Calculated properties

formula	space group	functional	result
tetragonal ordered LaPt₂In₀.₅Al₁.₅	P-4m2, No. 115	r²SCAN	bare intraband plasma frequency ħω_p 4.55 eV; lowest unscreened intraband plasma energy over electric-field directions 2.70 eV; lowest-energy plasmon 12.77 eV; LSPR quality factor −ε′/ε″ (λ = 633 nm) 0.48; solar absorptance αs (opaque) 37 %; luminous transmittance T_lum for a 10 nm thin film 35 %
orthorhombic Sr₃Ag₃Au₈	Immm, No. 71	r²SCAN	volume per atom 22.4 Å³ per atom